Computed values

We ran DFT (r2SCAN) on CdPb3Sn2Te6 [Amm2] (remark: without LO-TO splitting) and found that its highest optical phonon frequency at Γ is 115 cm⁻¹.
We ran PET-OMat-S (machine-learned potential) on RhPt2NiAl4 [Cmmm] (remark: without LO-TO splitting) and found that its highest optical phonon frequency at Γ is 358 cm⁻¹.